DFT results

Calculations on Mg2ZrTi3O10 in Cm with PBEsol yield an average ε∞ of 4.822 and a direction-averaged n(0) of 2.196.
Calculations on Ta2NbV3Mn6 in #65 (+3% biaxial strain in the (010) plane) with r2SCAN yield a unit-cell parameter a of 4.303 angstrom, a unit cell dimension b of 12.22 angstrom, a lattice constant c of 6.092 angstrom, a crystallographic density Dx of 9.718 g/cm³, a ⟨dNN⟩ of 2.516 angstrom and a d_min(V–first shell) of 2.489 angstrom.
With PET-MAD-S 1.6+D3(BJ) (machine-learned potential), we obtain for NaRhSe2 in #160 a lowest zone-center optical phonon frequency (negative if imaginary) of 95.39 cm-1.
With r²SCAN+rVV10, we obtain for SnCl2 (tin(II) chloride) in #12 (+2.4% biaxial strain in the (100) plane, other dimensions held) a total energy per atom referenced to zero strain of 5.549 meV/atom and a mean in-plane normal stress in the tension-positive convention of 1.291 GPa.
Calculations on PbSnSeS in #25 (+2% biaxial strain in the (100) plane) with PBEsol yield a computed VBM–CBM gap of 0.0 eV.
With PET-OMAD-S (machine-learned potential), we obtain for Pt3Ru3GeSi2 in P-62m an elastic stiffness coefficient c44 of 65.69 GPa and a ν (Hill average) of 0.433.
With mBEEF, we obtain for IrPt3 in #123 an average vF of 3.682 10⁵ m/s.
With r²SCAN+D3(BJ), we obtain for Zr3Te2 in #139 a unit-cell parameter a of 3.745 angstrom, a lattice constant c of 18.14 angstrom, a crystallographic density Dx of 6.903 g/cm³, a ⟨dNN⟩ of 2.947 angstrom and a Zr–neighbour distance averaged over the 10 closest atoms of 3.171 angstrom.